Calculated properties

We ran PBEsol on HSE06 geometries on Ga on Hf's site next to Ta on Hf's site in HfZrO4 (space group Pc) (polar orthorhombic phase, Hf and Zr in alternate (001) planes, charge -1, spin 1/2, about C1 symmetry, nucleus: Zr with 7 O at 2.08 to 2.29 Å, 3.39 Å from the atom with the most spin) (remark: not checked against measurements) and found that its quadrupole interaction constant eQV_zz/h for zirconium-91 is 27.7 MHz.

We ran r²SCAN on a Zn atom (bonded to 4 O; 3.55 Å from the defect) at interstitial H (charge +1; as a hydroxyl; nearest metals Zn at 2.3 Å, Zn at 2.3 Å, Ga at 2.4 Å, Zn at 2.5 Å and Ga at 3.0 Å) in amorphous Ga-Zn-O with Ga:Zn = 1:1 (remark: such values missed their lab check; a learned potential made the glass) and found that its nuclear quadrupole coupling constant C_Q of ⁶⁷Zn is 39.1 MHz and its EFG asymmetry parameter η is 0.20.

When substitutional H at the Ti site 3.1 Å below the Si/Ti-terminated TiSi(210) surface (axes b < c < a, H sits at the side of the vacancy, whose formation is included) is calculated with rev-vdW-DF2, the vertical offset of H above the highest atoms of the clean substrate is -1.80 Å, the off-site displacement of H is 1.96 Å, the distance from the hydrogen atom to its nearest titanium neighbor is 1.91 Å, the distance from the hydrogen atom to its nearest silicon neighbor is 2.30 Å, the net Bader charge of H is -0.49 e and the largest host-lattice atomic displacement u$_{max}$ is 0.18 Å.

When an O atom (of a hydroxyl; neighbours In at 2.20 Å (which has 6 O), In at 2.21 Å (5 O); H at 1.002 Å; 1.0 Å from the defect) at interstitial H (charge +1; as a hydroxyl; nearest metals In at 2.4 Å, In at 2.6 Å, Ga at 3.0 Å, In at 3.1 Å and In at 3.3 Å) in amorphous InGaZnO_x (In/Ga/Zn molar ratio 3/2/1) (smeared by 1 eV, energy axis anchored to the peak position measured for ZnO) is calculated with r2SCAN with half a core hole (remark: not checked against measurements; a learned potential made the glass), the O K-edge absorption cross section at the 1st of 2 peaks is 0.97 Mb and the O K-edge XANES peak height (absolute cross section, 2nd of 2 peaks) is 1.31 Mb.

When a surface Al atom (bonded to 3 N, and to O of the adsorbate; level with the adsorbate-free surface's top heavy atom) beside intact adsorbed N2O on bare AlN(10-10) (coverage 1.08 per nm²) is calculated with PBEsol ΔSCF on r2SCAN+rVV10 geometries (remark: its lab check passed, but had no case like this), the XPS chemical shift of Al 2p3/2 from the substrate component is 0.67 eV.

We ran HSE on I replacing Te in monoclinic Bi1 Sb1 Te3 (space group #10) (ordered alloy, 2n site, 1 Sb + 2 Bi nearest neighbours at a mean 3.04 Å) (remark: a further charge may be stable; this method missed its lab check) and found that its maximum stable charge state is 1 e and its minimum stable charge state is 0.00 e.

We ran ωB97M-V/SMD//B3LYP-D4 on Si–O bond cleavage in SiF$_3$-OSiH$_3$ (a cluster model of SiO$_2$) by HF in aqueous solution (with 4 extra explicit water molecules and 1 M etchant, via an associative route) (remark: this method missed its lab check; the change with temperature is unreliable) and found that its activation free energy at 80 °C (largest rise from the reactants or any earlier minimum) is 34.9 kJ/mol and its log10 of the Eyring rate constant per bond (s⁻¹) at 80 °C and 1 M etchant is 7.7.

We ran HSE on Ca replacing Al adjacent to N replacing O in alpha-Al$_2$O$_3$ (space group #167) (charge +1, spin 1/2, about C1 symmetry, nucleus: Al with 6 O at 1.83 to 2.01 Å, 2.63 Å from the atom with the most spin) (remark: this charge is never the stable one) and found that its ²⁷Al nuclear quadrupole coupling constant (NQCC) is 1.73 MHz, its EFG asymmetry parameter η is 0.34, its net unpaired spin inside the atomic Voronoi polyhedron is 0.005 electrons, its s contribution to the site's PAW-sphere spin magnetisation is 0.002 electrons, its p-projected spin magnetization within the atom's PAW sphere is 0.002 electrons and its d contribution to the site's PAW-sphere spin magnetisation is 0.001 electrons.